Compound; Symmetry; Functional; Theoretical smallest direct gap [eV]
Cd₅S₂Se₃; I4̄m2, No. 119; HISS; 2.082